Task: estimate the DD-PBE0 on HSE06 geometries result for a pair made of a native O interstitial and Si replacing Hf in HfO2 (space group Pca21, orthorhombic) (charge +1, spin 1/2, about C1 symmetry, nucleus: O with 4 Hf at 2.10 to 2.27 Å, 3.47 Å from the atom with the most spin) (remark: the electron may be partly the host's own).
Answer: isotropic ¹⁷O hyperfine coupling a -8.14 MHz, axial ¹⁷O hyperfine coupling b (A∥ = a + 2b) -5.27 MHz, quadrupole coupling eQVzz/h of ¹⁷O -1.37 MHz and net spin on the atom (in its Voronoi cell) 0.029 electrons